compound, system, theory, remark, result
elementary step *CH₃C(O)₂CHC(CH₃)O → *acac + *O over Mo(111), acac: acetylacetonate, rev-vdW-DF2, not checked against measurements, ΔE of reaction with adsorbates at infinite separation -0.74 eV
"Ru (0001), bare", "reaction [C2H5O]* + Hf(MeCp)2Me(OMe) → Me* + [C2H5O]Hf(MeCp)2(OMe) (Hf(MeCp)2Me(OMe) = methoxo(methyl)bis(methylcyclopentadienyl)hafnium) at a full inhibitor layer of ethanol (bound by EtOH → C2H5O* + ½ H2; 5.7 per nm²), 1.57 nm² surface unit cell", rev-vdW-DF2//r2SCAN+rVV10, not checked against measurements; the separated products may be too high, ΔEr for non-interacting reactants going to non-interacting products -0.14 eV